| formula | system | theory | remark | result |
|---|---|---|---|---|
| free-standing Hf0.5Zr0.5O2 slab (parent phase: polar orthorhombic Pca21, orientation: (111), cation layers: 8) | polar direction c, Hf/Zr/Hf/Zr plane sequence, each surface loses 4 O per 45 Å² cell and gains 2 F per O lost | r2SCAN+rVV10 | not checked against measurements; includes the effect of the field from its faces' net charge | area-normalized excess energy ΔE/2A (average of both faces, relative to the crystal and free HF and H2O at 0 K) -0.859 J/m2; E_form referenced to monoclinic P21/c bulk and free molecular HF and H2O at 0 K -113.4 meV per cation |
| a free-standing (011) film of 5 cation layers cut from polar orthorhombic (Pmn21) HfO2 | indexed on a 3.4 × 5.1 × 3.8 Å cell, with 2 × (O replaced by 2 F) on each face per 43 Å² cell, faces named by its polarization as cut | LDA on r2SCAN+rVV10 geometries | not checked against measurements; the film left that phase as it relaxed, and what it became depends on the search | area-normalized excess energy ΔE/2A (average of both faces, relative to the crystal and free HF and H2O at 0 K) -0.325 J/m2; E_form referenced to monoclinic P21/c bulk and free molecular HF and H2O at 0 K 12.7 meV per cation; difference in vacuum energy level, positively poled face minus negatively poled face 0.00 eV |
| a free-standing (100) film of 6 cation layers cut from cubic (Fm-3m) ZrO2 | with 1 H2O taken up on each face per 26 Å² cell | LDA on r2SCAN+rVV10 geometries | not checked against measurements; the film left that phase as it relaxed, and what it became depends on the search | surface excess energy per unit area relative to the parent crystal and gaseous H2O at 0 K, averaged over both sides 0.134 J/m2; energy measured from the monoclinic (P21/c) bulk and a reservoir of free H2O at 0 K 130.8 meV per cation |